Computed values

With PBEsol, we obtain for BiY4SbS3 (space group P-6m2, no. 187) an enthalpy of mixing ΔH_mix from the P-6m2 end members Y4Sb2S3 and Y4Bi2S3 of 0.918 meV/atom.